diamond cubic Si (space group Fd$\bar{3}$m), substitutional Mg, charge -1, spin 1/2, about C3v symmetry, nucleus: Si with 4 Si at 2.34 to 2.36 Å, 6.17 Å from the atom with the most spin, mean of 3 alike / HSE06 hybrid DFT / net spin on the atom (in its Voronoi cell) 0.017 electrons / net s spin on the atom (in its PAW sphere) 0.001 electrons / net p spin on the atom (in its PAW sphere) 0.007 electrons / net d spin on the atom (in its PAW sphere) 0.001 electrons
4H-SiC (space group P6$_3$mc), Al-on-Si substitution, 4H polytype, charge 0, spin 1/2, on the hexagonal site of Si, about C1 symmetry, nucleus: Si with 4 C at 1.85 to 1.90 Å, 1.85 Å from the atom with the most spin, mean of 2 alike / r2SCAN on HSE06 geometries (remark: the cell is far too small for this state; sensitive to the k-mesh) / net spin on the atom (in its Voronoi cell) 0.000 electrons
m-HfO$_2$, Ta at an interstitial site, charge 0, spin 1/2, about C1 symmetry, nucleus: Hf with 7 O at 2.12 to 2.26 Å and 1 Ta at 2.64 Å, 2.64 Å from the atom with the most spin / DD-PBE0 on HSE06 geometries / net spin on the atom (in its Voronoi cell) 0.200 electrons